DFT results

Calculations on Te at the Σ5 (310)[001] symmetric tilt grain boundary in fcc Ag (one solute atom per 1.07 nm²) with RPBE (remark: only its sign in r2SCAN was checked against measurements) yield a Rice-Wang strengthening energy per solute atom (positive = strengthening, negative = embrittling), solute in its most stable site on either fracture surface of -0.88 eV.